When PbGaPuO5 in C2/c is calculated with r2SCAN+U, the 4p orbital population per Ga atom (occupied states) is 0.8, the band center ε_4p − E_VBM of occupied Ga states is -3.59 eV, the 6d orbital population per Pu atom (occupied states) is 1.5, the band center ε_6d − E_VBM of occupied Pu states is -3.73 eV, the 5f orbital population per Pu atom (occupied states) is 4.6 and the band center ε_5f − E_VBM of occupied Pu states is -1.91 eV.
When tetragonal Nb2MnRh9 in P4/mmm, #123 is calculated with r2SCAN, the 4d orbital population per Nb atom (occupied states) is 4.0, the centre of gravity of the occupied Nb 4d states with respect to the Fermi energy is -3.21 eV, the 3d orbital population per Mn atom (occupied states) is 5.5, the centre of gravity of the occupied Mn 3d states with respect to the Fermi energy is -2.82 eV, the 4d orbital population per Rh atom (occupied states) is 8.2 and the centre of gravity of the occupied Rh 4d states with respect to the Fermi energy is -2.91 eV.
We ran r2SCAN on hexagonal LaIr4Ga in P6/mmm, #191 and found that its 4s orbital population per Ga atom (occupied states) is 1.1, its centre of gravity of the occupied Ga 4s states with respect to the Fermi energy is -7.44 eV, its 4p orbital population per Ga atom (occupied states) is 2.2 and its centre of gravity of the occupied Ga 4p states with respect to the Fermi energy is -4.12 eV.
When rhombohedral Tl5BiF8 in R-3m, #166 is calculated with r2SCAN, the 6p orbital population per Bi atom (occupied states) is 1.0, the band center ε_6p − E_VBM of occupied Bi states is -4.29 eV, the 2p orbital population per F atom (occupied states) is 5.6 and the band center ε_2p − E_VBM of occupied F states is -2.89 eV.